| Crystal | System | Functional | Remark | Result |
|---|---|---|---|---|
| NH3 + I → NH2 + HI reaction with all species adsorbed on Mo(110) | - | optB88-vdW//rev-vdW-DF2 | not checked against measurements | reaction energy (each species adsorbed separately) 1.62 eV |
| O2* dissociation to 2 O* on Ir(111) | - | RPBE//rev-vdW-DF2 | not checked against measurements | reaction energy (each species adsorbed separately) -2.16 eV |
| hydroxylated m-HfO2(-111) (2.3 terminal OH/nm², 2.3 bridging OH/nm²) | reaction O-H* + SiMe3(NMe2) → O-SiMe3* + HNMe2 (SiMe3(NMe2) = (dimethylamino)trimethylsilane), 1.31 nm² of surface per supercell | optB88-vdW//r2SCAN+rVV10 | not checked against measurements; the reference surface relaxed to a lower form | reaction energy (from the separated reactants to the adsorbed products) -1.50 eV; reaction energy (from the separated reactants to the separated products) -1.09 eV; desorption energy of the gaseous product 0.41 eV |
| reaction TaCp(CO)4* → TaCp(CO)3* + CO* on Si-terminated TaSi2(10-12) | - | RPBE//rev-vdW-DF2 | this method puts whole depositions too far uphill; the surface itself rearranges | reaction energy (each species adsorbed separately) -1.93 eV |
| reaction EtCpH* → (EtCp)* + H* on Ni/Si-terminated NiSi(010) (axes b < a < c) | EtCpH: 1-ethylcyclopentadiene | optB88-vdW//rev-vdW-DF2 | not checked against measurements | reaction energy (each species adsorbed separately) 0.07 eV |
| CH2NH2(ads) → CH2NH(ads) + H(ads) on Al-terminated Al3Ti(110) | - | rev-vdW-DF2 | not checked against measurements | reaction energy (each species adsorbed separately) 0.15 eV |
| the reaction RhH(CO)3* → RhH(CO)2* + CO* on Rh(111) | - | optB88-vdW//rev-vdW-DF2 | this method puts whole depositions too far uphill | reaction energy (each species adsorbed separately) -0.34 eV |
| reaction Ti(CH3CH(CH2)CH3)(N(CH3)2)2Cl* → Ti(N(CH3)2)2Cl* + CH3CH(CH2)CH3* on Al-terminated γ-TiAl(110) | - | rev-vdW-DF2 | this method puts whole depositions too far uphill | reaction energy (each species adsorbed separately) -0.27 eV |
| the reaction H2* → 2 H* on Al/Sc-terminated Al3Sc(111) precovered with 13.8 N per nm² | 1.16 nm² cell | rev-vdW-DF2 | not checked against measurements; the surface itself rearranges; the layer rearranges into a lower form than its reference; the layer is metastable | reaction energy (each species adsorbed separately) -1.50 eV |
| the reaction CH3CH2CH2* → CH3CH2CH* + H* on Si-terminated C49-TiSi2(021) (axes a < c < b) | - | rev-vdW-DF2 | not checked against measurements | reaction energy (each species adsorbed separately) 0.45 eV |
| amorphous Al2O3 with 7.2×10¹⁴ OH/cm² | reaction Si(nPr)Cl3 → SiC3H7Cl2* + Cl* (Si(nPr)Cl3 = trichloro(propyl)silane), 1.11 nm² of surface per supercell | optB88-vdW//r2SCAN+rVV10 | not checked against measurements; one patch of a glass that a learned potential made; other bonds change too; the slab has a lower form | reaction energy (from the separated reactants to the adsorbed products, with the surface annealed) -1.67 eV |
| reaction MoO2Cl2* + H* → MoO2Cl* + HCl* on Mo/Si-terminated tetragonal MoSi2(110) | - | optB88-vdW//rev-vdW-DF2 | this method puts whole depositions too far uphill | reaction energy (each species adsorbed separately) 1.31 eV |
| surface reaction cyclo[CH2CH2CHCHCH](ads) → CpH(ads) + H(ads) on Ru(0001) | - | optB88-vdW//rev-vdW-DF2 | not checked against measurements | reaction energy (each species adsorbed separately) -0.41 eV |
| reaction Pt(CH3)2(cod)* → Pt(CH2)(CH3)(cod)* + H* on Si-terminated PtSi(011) (axes b < a < c) | cod: 1,5-cyclooctadiene | optB88-vdW//rev-vdW-DF2 | this method puts whole depositions too far uphill | reaction energy (each species adsorbed separately) -0.69 eV |
| loss of one O atom from adsorbed HCHO to the W(110) surface, leaving CH2* and O* | - | RPBE//rev-vdW-DF2 | not checked against measurements | reaction energy (each species adsorbed separately) -1.63 eV |
| pristine Pt(111) | reaction RuCp2 → C10H9Ru* + H* (by C-H scission; RuCp2 = bis(cyclopentadienyl)ruthenium), 1.07 nm² of surface per supercell | rev-vdW-DF2//r2SCAN+rVV10 | not checked against measurements; its electronic state is in doubt | reaction energy (from the separated reactants to the adsorbed products) -1.43 eV |
| the reaction Mo((CH3)3CN)2(N(CH3)2)(NH2)* → Mo((CH3)3CN)2(NH2)* + N(CH3)2* on Mo/N-terminated β-Mo2N(001) | - | RPBE//rev-vdW-DF2 | this method puts whole depositions too far uphill; the program warned about an electronic state | reaction energy (each species adsorbed separately) 0.38 eV |
| the reaction Al(C2H5)3* + TaF5* → Al(C2H5)3F* + TaF4* on Al-terminated Al3Ta(110) | - | r2SCAN+rVV10//rev-vdW-DF2 | this method puts whole depositions too far uphill | reaction energy (each species adsorbed separately) -0.01 eV |
| Cu(100) with 3.9×10¹⁴ cm⁻² I adsorbed on the terrace | etch step *CuI + *I → CuI2(g) (the Cu is an adatom, and takes I from the terrace), periodic surface cell, 1.01 nm² in area | r2SCAN+rVV10 | not checked against measurements; the open-shell product is less sure | reaction energy (to the separated products) 3.86 eV; desorption energy of the gaseous product 3.88 eV; desorption energy of the gaseous product (from its lowest adsorbed form found) 4.23 eV |
| the reaction CH2C* → CHC* + H* on Ni-terminated δ-Ni2Si(100) (axes b < a < c) | - | r2SCAN+rVV10//rev-vdW-DF2 | not checked against measurements | reaction energy (each species adsorbed separately) 0.65 eV |
| amorphous Si3N4 with 4.3 NH2 and 4.3 NH per nm² | reaction N-H* + Hf(NMe2)4 → N-Hf(NMe2)3* + HNMe2 (first ligand exchange), slab model with a 1.16 nm² lateral cell | r2SCAN+rVV10 | not checked against measurements; one patch of a glass that a learned potential made | reaction energy (from the separated reactants to the separated products, at the best site found) -1.24 eV |
| hydroxylated monoclinic ZrO2(-111) with 4.5 bridging OH nm⁻² | reaction MoCl5 → MoCl4* + Cl* at a full inhibitor layer of butanethiol (bound by BuSH + OH* → C4H9S* + H2O; 3.0 per nm²), less one molecule per cell,, 1.33 nm² of surface per supercell | r2SCAN+rVV10 | not checked against measurements | reaction energy (from the separated reactants to the adsorbed products) -2.19 eV |
| reaction N2H4* + CH3O* → CH3OH* + NH2NH* on N-terminated ε-TaN(10-11) | - | r2SCAN+rVV10//rev-vdW-DF2 | not checked against measurements | reaction energy (each species adsorbed separately) 0.36 eV |
| hydrogenated amorphous silicon nitride (a-SiN:H, 20 at.% H, Si44N62H26 supercell) | reaction Si-N + HF → Si-F + H-N of one molecule with one Si-N bond, for one 1.78 Å bond chosen for a low-energy transition state, attacked Si bonded to 4 N, leaving N bonded to 1 H and 2 Si at 112° and 133° to that bond | rev-vdW-DF2 on r2SCAN+rVV10 geometries | the same calculation in r2SCAN+rVV10 missed its lab check on reaction energies; the glass is a bond-switching model; the attacked bond doesn't fully break | reaction energy (from the free gas and the empty glass, negative if favourable) -0.53 eV |